DFT results

Q: What does HSE06 give for TlIn2GaTe4 [I222, no. 23]?
A: The calculated Eg is 0.5 eV.

Task: estimate the HSE06 result for CdGaSbTe [Pca21, no. 29].
Answer: calculated Eg 1.2 eV

Task: estimate the r²SCAN+rVV10 result for Ni2Se3 [P-31c, no. 163].
Answer: calculated Eg 0.0 eV

Task: estimate the HSE06 result for MgGeTeO6 [P-31c].
Answer: calculated Eg 4.8 eV

In the lab, Ag0.5In0.5ZnS2 (alloy) shows an optical gap of 1.95 eV (solid solution of ZnS and AgInS2).
Q: What does DD-r²SCANH with spin-orbit coupling give for AgZn2InS4 [I-42m]?
A: The calculated Eg is 2.6 eV.

Task: estimate the r²SCAN+rVV10 result for HfW2O8 [C2/c].
Answer: calculated Eg 3.7 eV

Q: What does an optimally tuned hybrid with spin-orbit coupling give for Zn3TeSe2 [Cc, no. 9]?
A: The calculated Eg is 2.6 eV.

Q: What does r²SCAN+rVV10 give for YAlCO [R-3m]?
A: The calculated Eg is 2.2 eV.

Q: What does HSE06 give for Ag2Ga2Se3S [C2]?
A: The calculated Eg is 1.6 eV.

Q: What does HSE06 give for CaBi2Te4 [R-3m, no. 166]?
A: The calculated Eg is 1.1 eV.

Q: What does HSE06 give for pyrochlore neodymium dititanate (remark: 4f levels left out)?
A: The calculated Eg is 4.5 eV.

Q: What does r²SCAN+U+rVV10 give for Cs2KMoBr6 [Fm-3m, no. 225]?
A: The calculated Eg is 3.3 eV.